First-principles data

With DFT-r2SCAN, we obtain for the orthorhombic Re2RuB6 (110) surface (Cmcm, no. 63) a work function of 5.03 eV. With DFT-r2SCAN, we obtain for the (211) surface of Fe2Pd (Fd-3m) a work function of 4.27 eV.